According to r²SCAN+U, Mo4Gd4O11 (space group Pbam) has a shear modulus of elasticity of 58.6 GPa, a Young modulus of 153 GPa, a transverse contraction ratio of 0.31, a mass per unit volume of 7.65 g/cm³, a bulk modulus of 132 GPa and a universal anisotropy index A^U of 0.43.